Within linear response in PBEsol, NaCa2 (I4/mmm, No. 139) is found to have an electron-phonon coupling λ of 0.10.
Rh2ZrGa (I4/mmm, No. 139) was studied in linear response in PBEsol, where its electron-phonon coupling λ equals 0.24.